{"compound": "amorphous InGaZnO4 (cooled at 3 K/ps)", "system": "O atom (neighbours Ga at 1.86 Å (which has 4 O), Ga at 1.99 Å (5 O), In at 2.23 Å (5 O), In at 2.28 Å (5 O); 2.23 Å from the defect) at an O vacancy holding one H (charge -1; as H on metal; the missing O was bonded to 3 In; nearest metals In at 1.6 Å, In at 2.1 Å, In at 2.2 Å, Ga at 2.9 Å and Ga at 3.5 Å)", "method": "HSE06 on r2SCAN geometries", "remark": "such values missed their lab check; a learned potential made the glass; metals trap two of the electrons, and in HSE06 such forms are almost never as stable as charge +1", "quadrupole coupling C_Q of ¹⁷O [MHz]": -3.12, "field-gradient asymmetry η": 0.62}
{"compound": "amorphous Ga2O3", "system": "O atom (bonded to 3 Ga; 2.40 Å from the defect) at an O vacancy holding two H (charge 0; as two H on metals; the missing O was bonded to 3 Ga; nearest metals Ga at 1.6 Å, Ga at 1.8 Å, Ga at 2.7 Å, Ga at 2.8 Å and Ga at 3.4 Å)", "method": "LAK on r2SCAN geometries", "remark": "such values missed their lab check; a learned potential made the glass", "quadrupole coupling C_Q of ¹⁷O [MHz]": 5.43}
{"compound": "amorphous 1:3:6 indium-gallium-zinc oxide", "system": "O atom (bonded to 3 Ga at 1.89 to 1.91 Å), defect-free, quenched sample 4", "method": "HSE06 on r2SCAN geometries", "remark": "such values missed their lab check; a learned potential made the glass", "quadrupole coupling C_Q of ¹⁷O [MHz]": 5.91}
{"compound": "amorphous In-Ga-O with In:Ga = 1:1", "system": "O atom (bonded to 1 In and 2 Ga; 2.66 Å from the defect) at interstitial H (charge -1; as a hydroxyl; nearest metals Ga at 2.4 Å, In at 2.6 Å, Ga at 2.9 Å, Ga at 3.0 Å and Ga at 3.1 Å)", "method": "LAK on r2SCAN geometries", "remark": "such values missed their lab check; a learned potential made the glass; metals trap two of the electrons, and in HSE06 such forms are almost never as stable as charge +1; includes a lasting rearrangement of the glass", "quadrupole coupling C_Q of ¹⁷O [MHz]": 4.06}
{"compound": "amorphous 1:1:4 indium-gallium-zinc oxide", "system": "O atom (bonded to 1 In, 1 Ga and 1 Zn; 3.14 Å from the defect) at interstitial H (charge -1; as a hydroxyl; nearest metals Zn at 2.4 Å, Zn at 2.6 Å, Zn at 2.6 Å, Ga at 2.7 Å and In at 2.7 Å)", "method": "r²SCAN", "remark": "such values missed their lab check; a learned potential made the glass; the structure isn't a minimum in HSE06; it may ionize in a larger cell; metals trap two of the electrons, and in HSE06 such forms are almost never as stable as charge +1", "quadrupole coupling C_Q of ¹⁷O [MHz]": 5.15, "field-gradient asymmetry η": 0.48}
{"compound": "amorphous 4:2:3 indium-gallium-zinc oxide", "system": "O atom (bonded to 2 In and 1 Ga; 2.74 Å from the defect) at an O vacancy (charge 0; the missing O was bonded to 1 In and 2 Ga; nearest metals Ga at 1.5 Å, In at 1.7 Å, Ga at 2.9 Å, In at 3.0 Å and Zn at 3.2 Å)", "method": "r²SCAN", "remark": "such values missed their lab check; a learned potential made the glass", "quadrupole coupling C_Q of ¹⁷O [MHz]": 4.73, "field-gradient asymmetry η": 0.71}
{"compound": "amorphous 3:1:2 indium-gallium-zinc oxide", "system": "O atom (bonded to 3 In and 1 Zn at 2.03 to 2.55 Å), defect-free, quenched sample 1", "method": "r²SCAN", "remark": "such values missed their lab check; a learned potential made the glass", "quadrupole coupling C_Q of ¹⁷O [MHz]": 1.61, "field-gradient asymmetry η": 0.81}
{"compound": "amorphous 2:1:1 indium-gallium-zinc oxide", "system": "O atom (bonded to 2 In and 1 Zn at 1.84 to 2.16 Å), defect-free, quenched sample 6", "method": "r2SCAN with semicore states", "remark": "such values missed their lab check; a learned potential made the glass", "quadrupole coupling C_Q of ¹⁷O [MHz]": 5.07}
{"compound": "amorphous 10:1:1 indium-gallium-zinc oxide", "system": "O atom (bonded to 4 In; 3.74 Å from the defect) at interstitial H (charge -1; as a hydroxyl; nearest metals In at 2.4 Å, In at 2.5 Å, In at 2.5 Å, In at 2.6 Å and In at 3.1 Å)", "method": "r²SCAN", "remark": "such values missed their lab check; a learned potential made the glass; it may ionize in a larger cell; metals trap two of the electrons, and in HSE06 such forms are almost never as stable as charge +1; includes a lasting rearrangement of the glass", "quadrupole coupling C_Q of ¹⁷O [MHz]": -2.62, "field-gradient asymmetry η": 0.15}
{"compound": "amorphous In-Zn-O with In:Zn = 1:1", "system": "O atom (neighbours Zn at 2.01 Å (which has 4 O), In at 2.07 Å (4 O), In at 2.20 Å (6 O); 2.69 Å from the defect) at an O vacancy (charge +2; the missing O was bonded to 2 In and 2 Zn; nearest metals Zn at 2.1 Å, In at 2.3 Å, In at 2.5 Å, Zn at 3.0 Å and Zn at 3.1 Å)", "method": "LAK on r2SCAN geometries", "remark": "such values missed their lab check; a learned potential made the glass", "quadrupole coupling C_Q of ¹⁷O [MHz]": -2.35, "field-gradient asymmetry η": 0.10}
{"compound": "amorphous 4:1:1 indium-gallium-zinc oxide", "system": "O atom (bonded to 3 In and 1 Zn; 2.72 Å from the defect) at an O vacancy (charge +2; the missing O was bonded to 3 In and 1 Ga; nearest metals In at 2.2 Å, Ga at 2.2 Å, In at 2.4 Å, In at 2.7 Å and Zn at 3.0 Å)", "method": "LAK on r2SCAN geometries", "remark": "such values missed their lab check; a learned potential made the glass; includes a lasting rearrangement of the glass", "quadrupole coupling C_Q of ¹⁷O [MHz]": 2.57}
{"compound": "amorphous 1:1:2 indium-gallium-zinc oxide", "system": "O atom (bonded to 1 In, 1 Ga and 1 Zn; to 1 In, 1 Ga and 2 Zn without the defect; 3.69 Å from the defect) at interstitial H (charge -1; as a hydroxyl; nearest metals In at 2.5 Å, In at 2.6 Å, Zn at 2.6 Å, Zn at 2.8 Å and In at 2.9 Å)", "method": "LAK on r2SCAN geometries", "remark": "such values missed their lab check; a learned potential made the glass; metals trap two of the electrons, and in HSE06 such forms are almost never as stable as charge +1", "quadrupole coupling C_Q of ¹⁷O [MHz]": 4.23}
{"compound": "amorphous 3:1:1 indium-gallium-zinc oxide", "system": "O atom (bonded to 2 In, 1 Ga and 1 Zn at 1.88 to 2.28 Å) (the higher in coupling of 2 such), defect-free, quenched sample 2", "method": "LAK on r2SCAN geometries", "remark": "such values missed their lab check; a learned potential made the glass", "quadrupole coupling C_Q of ¹⁷O [MHz]": 2.77}
{"compound": "amorphous Ga-Zn-O with Ga:Zn = 1:2", "system": "O atom (bonded to 1 Ga and 3 Zn; 3.90 Å from the defect) at interstitial H (charge +1; as a hydroxyl; nearest metals Ga at 2.4 Å, Zn at 2.5 Å, Zn at 2.5 Å, Zn at 2.6 Å and Zn at 2.8 Å)", "method": "LAK on r2SCAN geometries", "remark": "such values missed their lab check; a learned potential made the glass; includes a lasting rearrangement of the glass; the sign means little, as η is near 1", "quadrupole coupling C_Q of ¹⁷O [MHz]": 3.28}
{"compound": "amorphous In-Zn oxide (In:Zn = 2:1)", "system": "O atom (bonded to 2 In and 1 Zn; to 3 In and 1 Zn without the defect; 2.64 Å from the defect) at interstitial H (charge -1; as H on metal; nearest metals In at 1.8 Å, In at 1.9 Å, Zn at 2.9 Å, In at 3.0 Å and Zn at 3.4 Å)", "method": "LAK on r2SCAN geometries", "remark": "such values missed their lab check; a learned potential made the glass; usually not the lowest form at this charge", "quadrupole coupling C_Q of ¹⁷O [MHz]": -2.05}